{"formula": "ZnMgO2", "sg": "Pna21, #33", "xc": "DFT (PBEsol)", "enthalpy of formation [eV atom⁻¹]": -2.1}
{"formula": "RuMnTa2", "sg": "P4/mmm, #123", "case": "(110)-oriented surface, 4.3 Å film", "xc": "DFT (r2SCAN)", "remark": "doubtful: it includes the strain energy of another functional's geometry", "surface energy per unit area [J m-2]": 2.6}
{"formula": "rhombohedral perovskite potassium niobate", "case": "Mg-on-Nb substitution, 14.3% Mg", "xc": "MS2", "total spin magnetic moment of the cell [μ_B]": 3, "maximum local spin moment [μ_B]": 0.184}
{"formula": "ReZnF6", "sg": "R-3, #148", "xc": "DD-RSH-CAM", "calculated max. energy gap near EF [eV]": 7.457, "calculated gap between the highest occupied and lowest unoccupied levels [eV]": 7.457, "maximum local spin moment [μ_B]": 1.917}